F on Si(111) at +0.6% strain was studied in VASP (PBE), where its E_graft equals -0.847 eV per site.